Calculated properties

Crystal, Space group, Case, Method, Remark, Result
RuBC, P-6m2, -, DFT-PBE, not the ground state, spin polarisation of the electronic states near the Fermi level -5.65 %; maximum site-projected spin moment 0.834 Bohr magnetons
Ba2VRuO6, P4/mmm, shear strain of +1.2% between the [100] and [001] directions, DFT-PBE, doubtful, spin polarisation of the electronic states near the Fermi level -3.85 %
VRu2NbO8, Pm, in the unit cell of VTa2NbO8, DFT-PBEsol, -, spin polarisation of the electronic states near the Fermi level 11.45 %
SbFeNi2O6, R3, -, DFT-PBE, -, spin polarisation of the electronic states near the Fermi level -99.59 %; maximum site-projected spin moment 1.488 Bohr magnetons
Li8VO6, R-3, biaxially strained by +0.75% in the (0001) plane, DFT-PBEsol, doubtful, spin polarisation of the electronic states near the Fermi level 99.66 %
SbVSe4, P-6m2, -, optB88-vdW, -, spin polarisation of the electronic states near the Fermi level -13.37 %; maximum site-projected spin moment 1.124 Bohr magnetons
Sr2TiRuO6, I4/m, -, DFT-PBE, doubtful, spin polarisation of the electronic states near the Fermi level -53.78 %
RuBi2FeO6, R3, -, DFT-PBEsol, doubtful, spin polarisation of the electronic states near the Fermi level 21.79 %